Simulation summary

Formula  System  Theory  Remark  Result
Ge(100)-(2×1) with H-Ge-Ge-H surface dimers  reaction Ge-H* + SiH2(NEt2)2 → Ge-SiH2(NEt2)* + HNEt2 (ligand exchange on a hydrogen-ended surface), surface cell area 1.28 nm²  rev-vdW-DF2//r2SCAN+rVV10  not checked against measurements; a lower path may exist  surface reaction barrier from the adsorbed reactant, E_act 0.51 eV; relative energy of the transition state (zero = separated reactants) -0.07 eV; Eb,rev referenced to the adsorbed products 0.30 eV; overall reaction barrier, maximum energy rise from any state to a subsequent state, including product desorption 0.51 eV
(101) face of α-cristobalite (SiO2) bearing 4.9 single silanols (≡Si–OH) per square nanometre  reaction O-SiHCl2* + H2O2 → O-SiHCl(OOH)* + HCl (co-reactant's ligand exchange; following O-H* + SiHCl3 → O-SiHCl2* + HCl; the grafted Si is bonded to one O of the surface), 1.63 nm² surface cell  r2SCAN+rVV10  this method missed its lab check on barriers; a higher saddle may lie on the way  E(TS) − E(adsorbed reactants) 0.52 eV; transition state energy ETS referenced to the non-interacting reactants -0.15 eV; reverse activation barrier Ea,r with respect to the adsorbed products 0.41 eV
F-covered Co(0001) (1.2 F atoms per nm² on the terrace)  etch step *Co + *F → CoF(g) (the Co is an adatom, and takes F from the terrace), surface unit cell of 0.84 nm²  rev-vdW-DF2//r2SCAN+rVV10  not checked against measurements  activation energy 0.34 eV; reverse barrier height referenced to the adsorbed products 0.33 eV
Si(100)(2×1) with two F atoms per dimer (one on each Si)  etch step (*O)(*Si)(*SiF)SiF + HF(g) → (*O)(*Si)SiF2 + *SiHF (HF breaking the Si-Si dimer bond; O inserted in one of its back bonds), 1.18 nm² supercell  HSE06-D3(BJ)//r2SCAN+rVV10 with a ωB97M-V cluster correction  r2SCAN+rVV10 missed its lab check on barriers  E(TS) − E(adsorbed reactants) 1.73 eV
Si(001)-2×1 surface terminated by a top layer of Ge, otherwise free of adsorbates  reaction SiHCl* → SiH* + Cl* (decomposition of an adsorbed fragment; the group's Cl moves to a surface Ge atom that is two bonds from its site) bridging the two atoms of one dimer (Ge and Ge), 2.36 nm² surface cell  rev-vdW-DF2//r2SCAN+rVV10  r2SCAN+rVV10 missed its lab check on barriers; other bonds change too  activation energy 0.97 eV; reverse activation barrier Ea,r 0.56 eV
hydroxylated rutile SnO2 (110) surface with terminal and bridging OH densities of 4.7 and 4.7 nm⁻² respectively  reaction O-H* + AlMe3 → O-AlMe2* + CH4 (first ligand exchange), surface cell area 1.29 nm²  rev-vdW-DF2//r2SCAN+rVV10  r2SCAN+rVV10 missed its lab check on barriers; other bonds change too; sensitive to the slab's thickness  surface reaction barrier from the adsorbed reactant, E_act 0.10 eV; relative energy of the transition state (zero = separated reactants) -0.97 eV; Eb,rev referenced to the adsorbed products 1.91 eV; overall reaction barrier, maximum energy rise from any state to a subsequent state, including product desorption 0.18 eV
hydroxylated Al2O3(0001) of the α phase, with 15.3 bridging OH groups per nm²  reaction O-H* + PCl3 → O-PCl2* + HCl (first ligand exchange), 1.37 nm² surface cell  r2SCAN+rVV10  this method missed its lab check on barriers  E(TS) − E(adsorbed reactants) 0.72 eV; transition state energy ETS referenced to the non-interacting reactants 0.13 eV; reverse activation barrier Ea,r with respect to the adsorbed products 1.26 eV; effective barrier with desorption included (largest climb from any state to a later one along the reaction path) 0.72 eV
β-Si3N4(0001) with 6.0 NH2 and 6.0 NH per nm²  reaction N-H* + SiMe(OMe)3 → N-SiMe(OMe)2* + MeOH (first ligand exchange), 1.50 nm² cell  HSE06-D3(BJ)//r2SCAN+rVV10 with a CCSD(T) cluster correction  r2SCAN+rVV10 missed its lab check on barriers; a higher saddle may lie on the way  E(TS) − E(adsorbed reactants) 1.28 eV; transition state energy ETS referenced to the non-interacting reactants 0.59 eV; reverse activation barrier Ea,r with respect to the adsorbed products 0.84 eV; effective barrier with desorption included (largest climb from any state to a later one along the reaction path) 1.28 eV
5-coordinated surface site of ScF3 (100)  ligand transfer F* + GeCl4 → Cl* + GeFCl3, which hands Cl to a top Sc atom (originally bonded to 5 F), surface unit cell of 1.62 nm²  HSE06-D3(BJ)//r2SCAN+rVV10  r2SCAN+rVV10 missed its lab check on barriers  forward activation barrier starting from the adsorbed reactant 0.34 eV; apparent activation barrier relative to the separated reactants -0.23 eV; reverse barrier height referenced to the adsorbed products 0.24 eV; overall activation energy with desorption included, taken as the largest climb from any state to a later one 0.79 eV
non-crystalline InGaZnO4 with 6.9 surface OH per nm²  reaction O-Hf(C5H5)(NMe2)2* + H2O → O-Hf(C5H5)(NMe2)(OH)* + HNMe2 (co-reactant's ligand exchange; following O-H* + HfCp(NMe2)3 → O-Hf(C5H5)(NMe2)2* + HNMe2; the grafted Hf is bonded to two O of the surface), surface cell area 1.16 nm²  rev-vdW-DF2//r2SCAN+rVV10  r2SCAN+rVV10 missed its lab check on barriers; a higher saddle may lie on the way; a lower path may exist; one patch of a glass that a learned potential made; the saddle may be that of another motion  surface reaction barrier from the adsorbed reactant, E_act 0.72 eV; relative energy of the transition state (zero = separated reactants) -0.16 eV; Eb,rev referenced to the adsorbed products 1.02 eV
adsorbate-free IrO2(110)  etch step *OH + *OH → *O + H2O(g) (H2O forming from OH and a neighbouring OH; once the site has reacted with 2 HF), surface unit cell of 1.20 nm²  RPBE//r2SCAN+rVV10  not checked against measurements; its electronic state is in doubt; the initial surface may have a lower form  activation energy 2.27 eV
otherwise clean InN(10-10) surface  reaction GaCl2* + H* → GaCl* + HCl(g) (elimination from an adsorbed fragment; the group's Cl leaves with the other site's H) at two bonded surface atoms (In-H and N-GaCl2), surface cell area 1.61 nm²  rev-vdW-DF2//r2SCAN+rVV10  not checked against measurements; the products lie above the transition state; the saddle covers only part of the step; the surface rearranged as it relaxed  activation energy 0.31 eV; overall reaction barrier, maximum energy rise from any state to a subsequent state, including product desorption 1.66 eV
otherwise H-saturated Ge(001)(2×1)  reaction Ge2H6(g) → GeH3* + GeH3* (dissociative adsorption; GeH3 goes to the Ge atom and GeH3 to the Sn atom) at neighbouring atoms of two dimers in one row (bare Ge and bare Sn), surface cell area 2.56 nm²  rev-vdW-DF2//r2SCAN+rVV10  r2SCAN+rVV10 missed its lab check on barriers; a lower path may exist  surface reaction barrier from the adsorbed reactant, E_act 0.82 eV; relative energy of the transition state (zero = separated reactants) 0.35 eV; reverse activation barrier Ea(rev) 2.00 eV; max(Ej − Ei) over all states i and later states j of the reaction path 0.82 eV
GeSe2 glass  reaction Se-Se + HBr → Se-Br + H-Se of one molecule with one Se-Se bond, chosen typical bond 2.35 Å, attacked Se 1×Se + 1×Ge, leaving Se 1×Se + 1×Ge at 91° to the bond  PBE0-D3(BJ) on r2SCAN+rVV10 geometries  barely checked against measurements; a learned potential made the glass; probably about 0.2 eV too low, to judge by coupled cluster on molecules  E_act with respect to the molecule's most favorable state next to the bond 1.44 eV
amorphous Ta2O5 with 4.7 OH per nm²  etch step *Ta + *OH + HF(g) → *Ta-F + H2O(g) (HF turning OH into H2O), at a site with one Ta that starts bonded to O at 1.90, O at 1.90, O at 1.90, O at 2.04, O at 2.09 and O at 2.10 Å, 1.27 nm² cell  RPBE//r2SCAN+rVV10  not checked against measurements; a higher saddle may lie on the way; one patch of a glass that a learned potential made; other bonds change too; the saddle covers only a later part of the step; the surface is metastable, as it has a lower form  E(TS) − E(adsorbed reactants) 0.74 eV
H-covered diamond(001)-2×1  reaction NH2(g) + H* → NH3(g) (abstraction by a radical) at a surface C atom, surface cell area 1.01 nm²  r2SCAN+rVV10  this method missed its lab check on barriers  surface reaction barrier from the adsorbed reactant, E_act 0.17 eV; relative energy of the transition state (zero = separated reactants) 0.01 eV; Eb,rev referenced to the adsorbed products 0.48 eV; overall reaction barrier, maximum energy rise from any state to a subsequent state, including product desorption 0.24 eV